Simulation summary

When vanadium at the C position in 4H-SiC (neutral defect with 3 unpaired electrons at the C k site of the 4H polytype, off-site V after relaxation (similar to a vacancy–interstitial pair)) is calculated with r²SCAN, the distance of the vanadium atom from its nominal lattice position is 1.26 Å.